Computed values

Crystal  Space group  Case  Functional  Result
PdPt5Ag2  Immm  +0.8% uniaxial strain along [001]  EAM (force field)  E(ε) − E(0) 0.343 meV atom⁻¹; longitudinal stress in uniaxial tension (+) or compression (−) 0.909 GPa
In7P2As3Sb2  R3m  uniaxial strain ∥ [1-100]: -2.25%  PET-OMat-S (machine-learned potential)  E(ε) − E(0) 2.967 meV atom⁻¹; longitudinal stress in uniaxial tension (+) or compression (−) -1.353 GPa
Ga2Al2PAs3  Fmm2  biaxially strained by -0.75% in the (001) plane  PBEsol  E(ε) − E(0) 0.919 meV atom⁻¹; half-trace of the in-plane stress tensor (compression negative) -0.896 GPa
CsRbMg3SiAs4  P2  strained +1.5% in shear between [010] and [100]  PET-OMAD-S (machine-learned potential)  E(ε) − E(0) 0.497 meV atom⁻¹; tangential stress 0.378 GPa
Sr4NiPtCu2P4  Imm2  biaxially strained by +1% in the (001) plane  PBEsol  E(ε) − E(0) 1.779 meV atom⁻¹; half-trace of the in-plane stress tensor (compression negative) 1.504 GPa
Al2AsSb  P3m1  biaxially strained by -1% in the (0001) plane  MACE-MPA-0 (machine-learned potential)  E(ε) − E(0) 1.918 meV atom⁻¹; half-trace of the in-plane stress tensor (compression negative) -1.187 GPa
Sr2Mg3O5  Immm  uniaxial strain ∥ [001]: +1.6%  r²SCAN  E(ε) − E(0) 1.945 meV atom⁻¹; longitudinal stress in uniaxial tension (+) or compression (−) 2.965 GPa
Rb2Cu2HfS4  C222  uniaxial strain ∥ [001]: +1.5%  r2SCAN+SOC  E(ε) − E(0) 1.145 meV atom⁻¹; longitudinal stress in uniaxial tension (+) or compression (−) 1.005 GPa
Eu2FeH6  Fm-3m  biaxially strained by -1% in the (001) plane  MACE-MPA-0 (machine-learned potential)  E(ε) − E(0) 0.908 meV atom⁻¹; half-trace of the in-plane stress tensor (compression negative) -1.377 GPa
Zr4P2Se3S  Pm  uniaxial strain ∥ [100]: -1.5%  r2SCAN+D3(BJ)  E(ε) − E(0) 2.244 meV atom⁻¹; longitudinal stress in uniaxial tension (+) or compression (−) -2.198 GPa
Zn2SSe  R3m  biaxially strained by +2% in the (0001) plane  Stillinger-Weber (force field)  E(ε) − E(0) 7.075 meV atom⁻¹; half-trace of the in-plane stress tensor (compression negative) 2.600 GPa
Ca3Sb2S4Te2  R-3m  biaxially strained by -0.75% in the (0001) plane  MACE-MPA-0+D3(BJ) (machine-learned potential)  E(ε) − E(0) 0.816 meV atom⁻¹; half-trace of the in-plane stress tensor (compression negative) -0.680 GPa
KTlS3  Cmc21  +1.12% shear strain between [001] and [010]  r²SCAN  E(ε) − E(0) 0.089 meV atom⁻¹; tangential stress 0.095 GPa
AgCu2I4  P-42m  +2.4% biaxial strain in the (001) plane  PBEsol  E(ε) − E(0) 2.946 meV atom⁻¹; half-trace of the in-plane stress tensor (compression negative) 0.649 GPa
HP3-SiS2  -  biaxially strained by +0.8% in the (001) plane  LDA  E(ε) − E(0) 0.161 meV atom⁻¹; half-trace of the in-plane stress tensor (compression negative) 0.151 GPa
ScAuGe  P6_3mc  uniaxial strain ∥ [11-20]: +0.5%  MACE-MPA-0 (machine-learned potential)  E(ε) − E(0) 0.141 meV atom⁻¹; longitudinal stress in uniaxial tension (+) or compression (−) 0.481 GPa